Calculated properties

the gas-phase Pt(CH3)2(cod) + N2H4 oxidative addition yielding Pt(CH3)2(NH2)2(cod) (cod: 1,5-cyclooctadiene) was studied in PBE0-D3(BJ)//ωB97X-D3(BJ) (remark: the same calculation in ωB97M-V missed its lab check on activation energies; spin-contaminated), where its activation enthalpy at 298 K (from separated reactants, singlet path) equals 263.0 kJ/mol.
Cl trapped at a vacancy of Si in Ti5Si3 (P63/mcm) (Cl next to 9 Ti and 2 Si) was studied in r2SCAN meta-GGA, where its Bader charge of Cl equals -1.12 e and its Bader volume of Cl equals 18.4 Å³.
Within r2SCAN meta-GGA, an In atom (bonded to 6 O at 2.09 to 2.26 Å) in amorphous indium-gallium oxide (1:2 In:Ga) (defect-free, quenched sample 6) (remark: such values missed their lab check, which had only other elements; a learned potential made the glass) is found to have a quadrupole coupling C_Q of ¹¹⁵In of 153 MHz and a field-gradient asymmetry η of 0.29.
Within HSE06 + one-dimensional multiphonon theory, the F(O)-Vac(O) complex in sapphire (Al2O3) (net spin 1 μB at charge 0 and 0 μB at charge -1) (remark: such values missed their lab check badly, and real capture can be far faster) is found to have a direct multiphonon capture cross-section at 300 K (electron capture at charge 0) of 1.3e-15 cm², a direct multiphonon capture cross-section at 150 K (electron capture at charge 0) of 1.9e-15 cm², a direct multiphonon capture cross-section at 450 K (electron capture at charge 0) of 9.7e-16 cm², a direct multiphonon capture coefficient at 300 K (electron capture at charge 0) of 2.4e-08 cm³/s and an activation energy of the capture cross-section near 300 K (electron capture at charge 0) of -0.02 eV.
Within a mean-field microkinetic model on optB88-vdW//rev-vdW-DF2 (worse than guessing on published processes), thermal ALD of IrSi on Si-terminated IrSi(011) (axes b < a < c) from Ir(Me-amd)(CO)2, then Si3H8 (doses: 10 Pa for 2 s then 100 Pa for 10 s, with 5 s purges, Me-amd: N,N'-dimethylacetamidinate) (remark: this model missed its lab check; growth from the precursor alone may be false; the precursor already loosens a ligand as it lands; the model has no sink for the precursor's carbon, so any that stays limits growth; self-limited growth, off the film's composition, with solid Si3N4 favoured; growth that counts as self-limited may still rise with the dose) is found to have a net Ir growth per cycle (200 °C) of 1.4 atoms/nm² and a net Si growth per cycle (200 °C) of 2.4 atoms/nm².
The As(Ga)-Vac(Ga) complex in zinc blende GaAs (net spin 0 μB at charge -1 and 1 μB at charge -2) was studied in r2SCAN meta-GGA (remark: this method missed its lab check), where its transition level above valence band (-1/-2) equals 0.94 eV and its transition level below conduction band (-1/-2) equals 0.01 eV.
Within HSE06 hybrid DFT, the Hf(Al)-Vac(N) complex in wurtzite AlN (charge 0, spin 1, about Cs symmetry, nucleus: Al with 4 N at 1.87 to 1.90 Å, 5.31 Å from the atom with the most spin, mean of 2 alike) (remark: the isotropic part lacks core polarization) is found to have an isotropic ²⁷Al hyperfine coupling a of 10.6 MHz and an axial ²⁷Al hyperfine coupling b (A∥ = a + 2b) of 0.89 MHz.
Within HSE06 on r2SCAN+rVV10 geometries, a free-standing (110) film of 6 cation layers cut from tetragonal (P42/nmc) ZrO2 (indexed on a 3.6 × 3.6 × 5.2 Å cell, with 2 × (O added as a peroxide) on each face per 26 Å² cell) (remark: not checked against measurements; the bare film is only metastable; it may have no barrier to the lower form; only metastable) is found to have an energy change from the bare film (per O added as a peroxide, taking up O2, negative if favorable) of 0.164 eV and a change in ionisation energy from the bare film (from the bulk band edge, mean of both faces) of 0.35 eV.
Within binary-encounter-Bethe (BEB) theory on G0W0 levels//ωB97X-D3(BJ), gaseous phenol (remark: not checked against measurements) is found to have a total electron-impact ionization cross section at 70 eV of 15.7 Å², a total electron-impact ionization cross section at 100 eV of 15.4 Å², a total electron-impact ionization cross section at 200 eV of 12.3 Å², a total electron-impact ionization cross section at 500 eV of 7.26 Å² and a total electron-impact ionization cross section at 1000 eV of 4.42 Å².
the reaction 6 MoF5(g) → Mo(s) + 5 MoF6(g) was studied in rev-vdW-DF2 (remark: this method missed its lab check, putting depositions too far uphill), where its electronic reaction energy equals -3.46 eV, its reaction free energy with each gas at 1 bar (200 °C) equals -1.23 eV, its reaction free energy with each gas at 1 bar (300 °C) equals -0.79 eV and its reaction free energy with each gas at 1 bar (400 °C) equals -0.36 eV.
N on O's site next to O on N's site in Si2N2O (Cmc21) (charge -1, spin 1/2, about C1 symmetry, nucleus: N with 3 Si at 1.72 to 1.75 Å, 1.75 Å from the atom with the most spin, the lower in isotropic coupling's size of 2 such) was studied in r2SCAN on HSE06 geometries (remark: this charge is never the stable one), where its quadrupole coupling eQVzz/h of ¹⁴N equals -2.06 MHz and its net spin on the atom (in its Voronoi cell) equals 0.059 electrons.
Within PBE0-D3(BJ)/SMD//B3LYP-D4, Si–O bond scission by the HF2⁻ ion in water for the SiH(OSiH3)2–OSiH3 cluster model of hydrogen silsesquioxane (HSQ) (3 further explicit waters, etchant at 1 mol/L, a second alternative to the lowest path found, associative path) (remark: this method missed its lab check; rough, as a constrained structure stands in for a saddle) is found to have a Gibbs energy barrier at 25 °C (largest rise from the reactants or any minimum reached first) of 62.2 kJ/mol.